Simulation summary

We ran PBEsol on chromium at a substitutional site (Cr_Ag) in silver [#225] and found that its m_loc(Cr defect), sign relative to the total moment of the cell is 3.76 Bohr magnetons.